DFT results

Task: estimate the MACE-MPA-0 (machine-learned potential) result for ThRh₂B₂C (space group No. 139).
Answer: bulk modulus B0 193 GPa

Q: What does hybrid DFT (HSE06) give for CaPdIn₂(001) (space group No. 63) (film thickness 3.9 Å)?
A: The density of electronic states g(E) within roughly 0.2 eV on either side of the Fermi level is 0.798 states/eV per atom.

Q: What does DFT (r2SCAN) give for Au incorporated on the Rh sublattice (11-fold site) in NbRh₅Si (space group No. 123) (1 in every 20 substituted)?
A: The density of electronic states g(E) within roughly 0.4 eV on either side of the Fermi level is 0.654 states/eV per atom.

Q: What does PBEsol+DMFT give for Mn₃Zn₂Ga₂(100) (space group No. 12) (film thickness 9.0 Å)?
A: The max. long-lived d moment (PM state) is 3.087 Bohr magnetons and the largest instantaneous d-shell magnetic moment is 3.321 Bohr magnetons.

Task: estimate the EAM (force field) result for Ag₅Al(10-10) (space group No. 189) (film thickness 4.3 Å).
Answer: surface energy γ 1.12 J/m²

Task: estimate the DFT (r2SCAN) result for Cu substituting for Ni in VNi2Al (space group Fm-3m) (1 in 16).
Answer: energy of substitution 0.59 eV

Task: estimate the DFT (r2SCAN) result for the (100) surface of Rb2MnHgCl6 (space group Fm-3m) (14.4 Å film) (remark: not the ground state).
Answer: ionisation energy 5.87 eV

Q: What does TM give for Ga substituting for Si in Fe5Al2Si (space group Fmmm) (1 in 4) (remark: doubtful: it includes the strain energy of another functional's geometry)?
A: The energy of substitution is 1.47 eV.

Q: What does N12 give for the (001) surface of Mg2PdSn2 (space group I41/amd) (4.9 Å film) (remark: doubtful)?
A: The density of electronic states g(E) within roughly 0.2 eV on either side of the Fermi level is 0.572 states/eV per atom.

Q: What does DFT (PBEsol) give for Hf₅C₄N(100) (space group No. 12) (film thickness 4.7 Å)?
A: The density of electronic states g(E) within roughly 0.2 eV on either side of the Fermi level is 0.892 states/eV per atom.

Task: estimate the optB88-vdW result for a neutral C vacancy in MgV₄AlC₂ (space group No. 187) (32 atoms per supercell, pure elements as reference) (remark: doubtful: it includes the strain energy of another functional's geometry).
Answer: formation energy 2.82 eV

Task: estimate the vdW-DF2 result for a neutral Te vacancy (site 1 of 2) in Sc6Te3SeS2 (space group C2/m) (36-atom cell).
Answer: density of electronic states g(E) within roughly 0.4 eV on either side of the Fermi level 0.593 states/eV per atom